DFT results

C19H17NO3 (P-1); r²SCAN+rVV10; mean Bader basin volume (C) 9.7 Å³; mean Bader basin volume (H) 6.4 Å³; mean Bader basin volume (O) 16.7 Å³; mean Bader basin volume (N) 13.3 Å³
LaPt2Al2 (I4/mmm); DFT-r2SCAN; unscreened plasma energy of free electrons 5.73 eV; least unscreened plasma energy over polarisations 4.04 eV; lowest plasmon 14.08 eV; plasmonic quality −ε1/ε2 at 633 nm 1.1; sunlight absorbed by an opaque piece 34 %; daylight through a 10 nm film 43 %
C9H10CoO9 (P-1); r²SCAN+U+rVV10; formation energy -0.8 eV per atom
C18H24O2 (P-1); r²SCAN+rVV10; distance to the next valence band 0.95 eV
SrRhCuSb2 (P4/nmm); DFT-r2SCAN; formation energy -0.7 eV per atom
Sc3ZnO (Pm-3m); DFT-r2SCAN; elastic constant (C11) 222 GPa; elastic constant (C12) 52.1 GPa; elastic constant (C44) 81.9 GPa
Tl2Cr2VSe6 (C2/m); DFT-r2SCAN; band centre from the Fermi level (filled shells, V 3d) -1.78 eV; electrons per atom (filled shells, Se 4p) 4.6; band centre from the Fermi level (filled shells, Se 4p) -2.76 eV
NaVF3 (Pnma); DFT-HSE06; sizes of the largest moments within atomic spheres (V) 2.28 μB
CaMg11Pd (C2/m); DFT-r2SCAN; volume 23 Å³ per atom
Ti3O3N2 (Cmcm); DFT-r2SCAN; gap slope with pressure 2.8 meV/GPa; theoretical gap slope with log volume -0.55 eV; theoretical least direct gap slope with log volume -0.86 eV; hydrostatic bulk modulus 195 GPa
Ti4NbN5 (C2/m); DFT-r2SCAN; colour CIELAB (L*) 91; colour CIELAB (a*) -4; colour CIELAB (b*) 27; colour CIELAB (C*) 27
Sc3PS2 (Immm); DFT-r2SCAN; nearest neighbours (Sc–P) 2.58 Å; nearest neighbours (Sc–S) 2.62 Å